At the HSE06 on r2SCAN geometries level, an O atom (bonded to 4 Ga; 3.28 Å from the defect) at an O vacancy (charge +2; the missing O was bonded to 4 Ga; nearest metals Ga at 2.1 Å, Ga at 2.2 Å, Ga at 2.3 Å, Ga at 2.4 Å and Ga at 3.3 Å) in amorphous Ga2O3 (remark: such values missed their lab check; a learned potential made the glass) shows a ¹⁷O quadrupole coupling C_Q (eQV_zz/h) of -1.46 MHz. At the HSE06 on r2SCAN geometries level, an O atom (bonded to 1 Ga and 3 Zn; 2.39 Å from the defect) at an O vacancy (charge +2; the missing O was bonded to 2 Ga and 1 Zn; nearest metals Ga at 1.9 Å, Ga at 2.0 Å, Zn at 2.2 Å, Zn at 3.1 Å and Ga at 3.2 Å) in Ga-Zn-O in the amorphous phase (Ga:Zn at. ratio 1:1) (remark: such values missed their lab check; a learned potential made the glass) shows a ¹⁷O quadrupole coupling C_Q (eQV_zz/h) of -3.48 MHz. According to LAK on r2SCAN geometries, an O atom (bonded to 1 In and 2 Ga; 3.32 Å from the defect) at an O vacancy (charge 0; the missing O was bonded to 2 In and 1 Zn; nearest metals In at 1.7 Å, In at 2.0 Å, Zn at 2.6 Å, Ga at 3.4 Å and Ga at 3.7 Å) in non-crystalline InGaZnO4 (remark: such values missed their lab check; a learned potential made the glass) has a ¹⁷O quadrupole coupling C_Q (eQV_zz/h) of 5.16 MHz. At the HSE06 on r2SCAN geometries level, an O atom (bonded to 3 In; 3.96 Å from the defect) at an O vacancy holding one H (charge +1; as H on metal; the missing O was bonded to 3 In; nearest metals In at 1.6 Å, In at 2.2 Å, In at 2.4 Å, In at 3.1 Å and In at 3.8 Å) in non-crystalline In2O3 (remark: such values missed their lab check; a learned potential made the glass; includes a lasting rearrangement of the glass) shows a ¹⁷O quadrupole coupling C_Q (eQV_zz/h) of 3.74 MHz.